Calculated properties

We ran r²SCAN, without spin-orbit coupling on TlInI2 [Amm2] and found that its m_e* is 0.26 m_e.
We ran r²SCAN+rVV10 on CuSr₂LiAs₂ [P6̄m2] and found that its m_e* is 0.62 m_e.
When RbLuO2 [R-3m] is calculated with r²SCAN, the m_e* is 0.56 m_e.
We ran r²SCAN on GaLuGeO₅ [Pbam] and found that its m_e* is 0.34 m_e.
When ZnGeP₂ [Pmc2₁] is calculated with r²SCAN, the m_e* is 0.25 m_e.
We ran r²SCAN+rVV10 on Ca3GeS4 [R3m] and found that its m_e* is 0.26 m_e.
When SnKSb [P6₃mc] is calculated with r²SCAN+rVV10, the m_e* is 0.27 m_e.
When CrSeCl [Pmmn] is calculated with r²SCAN+rVV10, the m_e* is 0.60 m_e.
We ran r²SCAN+rVV10 on chalcopyrite MnSiP₂ and found that its m_e* is 1.17 m_e.
We ran r²SCAN on AlCuGe₂As₄ [I4̄] and found that its m_e* is 0.16 m_e.
We ran r²SCAN+rVV10 on CaSb2S4 [R-3m] and found that its m_e* is 0.34 m_e.
When ScLuK₂S₄ [P2/m] is calculated with r²SCAN, the m_e* is 0.78 m_e.